* Ca2RuZnN (space group #123): DFT-r2SCAN nearest-neighbour bond length d(Ru–N) 1.90 Å, nearest-neighbour bond length d(Ca–N) 2.48 Å, nearest-neighbour bond length d(Ca–Zn) 3.13 Å
* BaIn2Ga2 (space group #139): DFT-r2SCAN nearest-neighbour bond length d(In–Ga) 2.80 Å, nearest-neighbour bond length d(Ba–In) 3.73 Å
* Pa2N3H (space group C2/m): DFT-r2SCAN nearest-neighbour bond length d(Pa–N) 2.23 Å, nearest-neighbour bond length d(Pa–H) 2.40 Å
* Mn2Ni (space group #62): DFT-r2SCAN nearest-neighbour bond length d(Mn–Ni) 2.49 Å
* Sm2CuAs3O (space group Pnma): DFT-r2SCAN nearest-neighbour bond length d(Sm–O) 2.29 Å, nearest-neighbour bond length d(Cu–As) 2.50 Å, minimum As–As interatomic distance 2.57 Å, nearest-neighbour bond length d(Sm–As) 3.00 Å
* Y2Ti4Zn3N3 (space group C2/c): DFT-r2SCAN nearest-neighbour bond length d(Ti–N) 2.06 Å, nearest-neighbour bond length d(Y–N) 2.41 Å, minimum Zn–Zn interatomic distance 2.70 Å
* MnGaSi (space group I4/mmm): DFT-r2SCAN nearest-neighbour bond length d(Mn–Si) 2.33 Å, minimum Ga–Ga interatomic distance 2.53 Å
* EuZn2Si2O7 (space group #63): DFT-r2SCAN nearest-neighbour bond length d(Si–O) 1.61 Å, nearest-neighbour bond length d(Zn–O) 1.94 Å, nearest-neighbour bond length d(Eu–O) 2.50 Å
* K2CuRhCl6 (space group #225): DFT-r2SCAN nearest-neighbour bond length d(Rh–Cl) 2.38 Å, nearest-neighbour bond length d(Cu–Cl) 2.45 Å, nearest-neighbour bond length d(K–Cl) 3.42 Å
* ErHg3 (space group P63/mmc): DFT-r2SCAN nearest-neighbour bond length d(Er–Hg) 3.10 Å
* Ce4Si2O7Se3 (space group I41/amd): DFT-r2SCAN nearest-neighbour bond length d(Si–O) 1.63 Å, nearest-neighbour bond length d(Ce–O) 2.40 Å, nearest-neighbour bond length d(Ce–Se) 2.97 Å
* Li4Ca2ThAs4 (space group Immm): DFT-r2SCAN nearest-neighbour bond length d(Li–As) 2.59 Å, nearest-neighbour bond length d(Th–As) 2.96 Å, nearest-neighbour bond length d(Ca–As) 3.07 Å